PdNiGe (P4/nmm), (100) surface, 9.1 Å film; DFT-PBE; D(E) averaged from about 0.2 eV below to about 0.2 eV above EF 0.379 states/eV per atom